Simulation summary

single H trapped in an O vacancy in amorphous In<sub>2</sub>O<sub>3</sub> (150-atom models), q = 0, H–In = 2.00 and 2.02 Å, nearest O at 2.60 Å from H; DFT (r2SCAN) (remark: a learned potential made the glass); net charge on H by Bader partitioning: -0.46 e
interstitial hydrogen in amorphous aluminum tin zinc oxide (Al:Sn:Zn = 1:2:4), q = 0, H–Zn = 1.78 and 1.79 Å, nearest O at 2.22 Å from H; DFT (r2SCAN) (remark: a learned potential made the glass); net charge on H by Bader partitioning: -0.18 e
an extra H atom in amorphous W4N, in one cell, at the most stable site, with nearby atoms W 1.87, W 1.87, W 1.94 Å away; DFT (r2SCAN) (remark: a learned potential made the glass); atoms-in-molecules (AIM) net charge on the H atom: -0.46 e; approximate partial volume of H: 1.7 Å^3; max. displacement u<sub>max</sub> of the host atoms (reached by W): 0.19 Å